DFT results

crystal & space group & case & method & remark & M_tot per cell [μ_B] & maximum local spin moment [μ_B] \\
\hline
Ge3Si & P3m1, #156 & neutral vacant Si site, periodic cell with 36 atoms & DFT (PBEsol) & doubtful & 0.245 & 0.023 \\
MgZnO2 & P4/mmm & neutral Zn vacancy, 32-atom cell & WC & doubtful & 0.492 & 0.052 \\